Computed values

According to PET-OMat-S (machine-learned potential), rhombohedral Zn5CdO6 (No. 155) (remark: doubtful: the cell and its end members may not have kept one structure) has a CdO–ZnO mixing energy (P63/mmc endmembers as reference) of 24.41 meV per atom. At the r2SCAN+rVV10 level, hexagonal ZnCdO2 (No. 187) (remark: doubtful: it includes the strain energy of another functional's geometry) shows a CdO–ZnO mixing energy (P63/mmc endmembers as reference) of 134.2 meV per atom.